formula  symmetry  functional  spin–orbit lowering of the HSE06 gap Eg [eV]
Bi2SnSe4  #166  HSE06 with spin-orbit coupling  0.60